Computed values

According to r2SCAN, the (001) surface of Ti2Ir (I4/mmm) (ending in Ti over Ir) has a surface energy of 2.79 J/m².

According to r²SCAN with HSE06 band edges, a magnesium-for-calcium substitution in scheelite-type CaSeO$_{4}$ (remark: further charges may be stable) has a unpaired electrons (charge +2) of 0.00, a unpaired electrons (charge +1) of 1 and a unpaired electrons (charge 0) of 0.00.

At the r²SCAN with HSE06 band edges level, interstitial H in Sr3BN3 (P4/mmm) (in the growth that favours it most) shows a formation energy with Fermi level in mid gap of 0.05 eV.

According to r²SCAN with HSE06 band edges, C on As's site in B6As (R-3m) (in the growth that favours it most) has a formation energy with Fermi level in mid gap of 1.05 eV.

At the HSE06 level, a fluorine-for-oxygen substitution complexed with a vacancy on the oxygen sublattice in alpha-Al$_{2}$O$_{3}$ (remark: F_O–v_O(-2) has rearranged away from the named sites) shows a binding energy (positive if they attract) (F_O(-1) + v_O(-1) → F_O–v_O(-2)) of 1.30 eV.

At the r²SCAN with HSE06 band edges level, As on Si's site in Bi2Si2O7 (C2/m) (in the growth that favours it most) shows a formation energy with Fermi level at valence band top (charge +1) of -1.52 eV and a formation energy with Fermi level at valence band top (charge -1) of 2.77 eV.

At the r²SCAN with HSE06 band edges level, an yttrium-on-strontium antisite defect in SrY$_{2}$Si$_{3}$O$_{10}$ (P$\bar{1}$) (in the growth that favours it most) shows a formation energy with Fermi level in mid gap of -0.50 eV.

According to CCSD(T) embedded in RPA+, O migration by the interstitial mechanism in ZnTe (zinc-blende, charge -2) (remark: this method missed its lab check) has a migration barrier (in all three dimensions) of 1.95 eV.

At the r2SCAN level, a neutral vacancy on the phosphorus sublattice in MnFe$_{4}$B$_{2}$P (I4/mcm) (P-rich) shows a unrelaxed formation energy of 2.82 eV and a change of net moment of 1.9 μB.

At the r2SCAN level, ScCoGe(101) (Pnma) (ScGe-terminated, with Sc beneath) shows a work function of 3.47 eV.

At the DD-RSH-CAM level, a vacancy on the bromine sublattice in C$_{6}$H$_{7}$BrO$_{3}$ (P2$_{1}$2$_{1}$2$_{1}$) shows a transition level above valence band (+1/0) of 1.54 eV, a transition level below conduction band (+1/0) of 5.76 eV, a transition level above valence band (0/-1) of 5.31 eV and a transition level below conduction band (0/-1) of 1.99 eV.

According to r²SCAN with HSE06 band edges, Te vacancy in Cu2CdSiTeSe3 (Cm) has a zero phonon line (electron capture at charge +2) of 0.85 eV, a relaxation energy (electron capture at charge +2) of 0.58 eV, a mean phonon energy (electron capture at charge +2) of 10 meV, a lower bound on the Huang Rhys factor (electron capture at charge +2) of 60.5 and a classical barrier to nonradiative capture (electron capture at charge +2) of 0.03 eV.

According to HSE06, SrGa$_{4}$O$_{7}$(31$\bar{1}$) (C2/c) (O-terminated, with GaO beneath, from the bulk band edges) has an ionization energy of 7.88 eV.

According to r2SCAN, alpha-quartz-type GaAsO$_{4}$(10$\bar{1}$1) (P3$_{1}$21) (terminated by half a layer of Ga, with GaO beneath) has a mean surface energy of 0.93 J/m², a filled surface states above valence top of 1.32 eV and a mean tensile surface stress averaged over directions of 0.1 N/m.

According to HSE06, an indium-for-hafnium substitution complexed with a copper interstitial defect in monoclinic HfO$_{2}$ (remark: the host may rearrange around In_Hf–Cu_i(-2)) has a binding energy (positive if they attract) (In_Hf(-1) + Cu_i(-1) → In_Hf–Cu_i(-2)) of 0.13 eV.

According to r2SCAN, HfSn$_{2}$(0001) (P6$_{2}$22) (HfSn$_{2}$-terminated, with HfSn$_{2}$ beneath) has a tensile surface stress averaged over directions of 1.9 N/m.

According to r2SCAN, Ag$_{2}$Mg$_{2}$SeO$_{6}$(001) (C2/m) (terminated by half a layer of Ag, with 3 O beneath, from the bulk band edges) has an ionization energy of 3.38 eV.

At the r2SCAN level, IrSiSe(001) (P2$_{1}$/c) (Se-terminated, with Si beneath, from the bulk band edges) shows an electron affinity of 4.32 eV.

At the HSE06 level, BaCu$_{2}$Te$_{2}$(001) (Pnma) (CuTe-terminated, with Cu beneath, from the bulk band edges) shows an ionization energy of 4.72 eV.

At the r²SCAN with HSE06 band edges level, a hydrogen interstitial defect in Zn$_{3}$TeS$_{2}$ (Cc) (in the growth that favours it most) shows a formation energy with Fermi level at valence band top (charge +1) of 0.68 eV and a formation energy with Fermi level at valence band top (charge -1) of 3.64 eV.

According to HSE06, a vacancy on the sulfur sublattice in Sr$_{2}$SnS$_{4}$ (Ama2) (site 4b at 0.25 0.07 0.81) has a transition level above valence band (+2/0) of 1.32 eV and a transition level below conduction band (+2/0) of 2.28 eV.

At the r²SCAN+rVV10 with HSE06 band edges level, a vacancy on the zirconium sublattice in ZrS$_{2}$ (P6$_{3}$mc) (in the growth that favours it most) shows a formation energy with Fermi level at valence band top (charge +2) of 2.40 eV, a formation energy with Fermi level at valence band top (charge +1) of 3.01 eV, a formation energy with Fermi level at valence band top (charge 0) of 3.23 eV, a formation energy with Fermi level at valence band top (charge -1) of 4.79 eV, a formation energy with Fermi level at valence band top (charge -2) of 5.59 eV and a formation energy with Fermi level at valence band top (charge -3) of 7.68 eV.

At the r2SCAN level, La$_{5}$N$_{4}$F(013) (Immm) (F-terminated, with La beneath) shows a work function of 2.88 eV.

At the r2SCAN level, a (110)-oriented surface of chalcocyanite (CuSO$_{4}$) (O-terminated, with 2 O beneath) shows a calculated gap at face of 0.62 eV.

According to r²SCAN+rVV10 with HSE06 band edges, F on O's site in Ta6O13(TeO3)2 (P63/m) (site 12i at 0.0 0.75 0.16, in the growth that favours it most) (remark: further charges may be stable) has a formation energy with Fermi level at valence band top (charge +1) of -2.10 eV.

According to r²SCAN with HSE06 band edges, a zinc-for-gallium substitution in Ga(IO$_{3}$)$_{3}$ (P6$_{3}$) (remark: further charges may be stable) has a unpaired electrons (charge +3) of 0.00, a unpaired electrons (charge +2) of 1, a unpaired electrons (charge 0) of 1 and a unpaired electrons (charge -1) of 0.00.

According to r2SCAN, the (101) surface of MgMnPd6 (I4mm) (ending in Pd over Pd, Pd, Pd, Pd and Mn) has a work function of 4.81 eV.

According to r2SCAN, a selenium–tungsten divacancy in 2H-WSe$_{2}$ (remark: v_Se–v_W(-3) may not be converged; the host may rearrange around v_Se–v_W(-2)) has a transition level above valence band (-2/-3) of 1.22 eV.

At the HSE06 level, a hydrogen interstitial defect complexed with a hydrogen interstitial defect in alpha-quartz SiO$_{2}$ (P3$_{2}$21) (remark: the host may rearrange around H_i–H_i(-2)) shows a binding energy (positive if they attract) (Fermi level at the conduction band's bottom) of -0.63 eV.

At the r²SCAN with HSE06 band edges level, a magnesium-on-strontium antisite defect in SrMgB$_{2}$O$_{5}$ (P2$_{1}$/c) (in the growth that favours it most) shows a formation energy with Fermi level in mid gap of 1.54 eV.

According to r2SCAN, the (10-2) surface of LaSc3(BO3)4 (C2/c) (ending in half a plane of B4O12 over LaSc3, from the bulk band edges) has an ionization energy of 7.57 eV.

According to r2SCAN, β-BiF$_{3}$(010) (F-terminated, with BiF beneath) has an outer atoms move out from slab middle (F) of -0.04 Å.